Computed values

Ir7Zn (#225) / HSE06 hybrid DFT / enthalpy of formation -0.06 eV atom⁻¹
Be2CuInTe4 (I-42m) / HSE06 hybrid DFT / enthalpy of formation -0.43 eV atom⁻¹